monoclinic Na₂ZrTeO₆ (P2₁/c, no. 14); G0W0 with spin-orbit coupling; calculated energy band gap: 5.43 eV
anti-Ruddlesden–Popper Ca₄As₂O (I4/mmm, no. 139); HSE06 hybrid DFT; calculated energy band gap: 1.94 eV